DFT results

Hf2Mn3Ir (R-3m) (spins parallel) was studied in DFT-r2SCAN, where its mean density of states in a window of roughly ±0.2 eV centred on EF equals 0.686 states/eV per atom, its spin polarization near the Fermi level equals 32.38 % and its largest local spin magnetic moment μ_spin equals 2.268 μB. Within DFT-HSE06, Cs₂MnCl₅Br (No. 107) (spins 120° spiral) is found to have a calculated energy band gap of 2.07 eV. RuZn₂Cu₄ (No. 160) was studied in PET-OMat-S (machine-learned potential), where its average volume per atom equals 12.9 Å³/atom. Within DFT-r2SCAN, Cr₂NiSn₃ (No. 65) is found to have a mean density of states in a window of roughly ±0.2 eV centred on EF of 0.457 states/eV per atom and a largest local spin magnetic moment μ_spin of 3.218 μB.